{"formula": "cadmoselite (CdSe)", "case": "(10-10) slab, 14.8 Å film", "xc": "LDA", "mean nearest-neighbour distance [Å]": 2.563, "height difference between the highest and lowest nuclei in the film [Å]": 12.72, "shortest interatomic distance d_min [Å]": 2.489}
{"formula": "delafossite PdCoO2(11-20)", "case": "4.2 Å film", "xc": "PBEsol", "mean nearest-neighbour distance [Å]": 1.858, "height difference between the highest and lowest nuclei in the film [Å]": 2.758, "shortest interatomic distance d_min [Å]": 1.813}
{"formula": "β-GaS", "sg": "P63/mmc", "case": "sheet, 1 layer", "xc": "PBE+D3(BJ)", "mean nearest-neighbour distance [Å]": 2.344, "distance between the outermost atomic planes [Å]": 4.635, "unit-cell parameter a [Å]": 3.591}
{"formula": "monoclinic KO3Cl(010)", "case": "5.6 Å film", "xc": "r2SCAN", "mean nearest-neighbour distance [Å]": 1.717, "height difference between the highest and lowest nuclei in the film [Å]": 5.073, "shortest interatomic distance d_min [Å]": 1.471}